r2SCAN+rVV10 predicts that Y5ScSb6 [C2/m] has a formation energy of -1.35 eV per atom. r²SCAN gives ScIrGa2 [P21/m] an electrons per atom (filled shells, Sc 3d) of 1.7, a band centre from the Fermi level (filled shells, Sc 3d) of -2.22 eV, an electrons per atom (filled shells, Ir 5d) of 8.1, a band centre from the Fermi level (filled shells, Ir 5d) of -2.83 eV, an electrons per atom (filled shells, Ga 4s) of 1.1 and a band centre from the Fermi level (filled shells, Ga 4s) of -7.04 eV.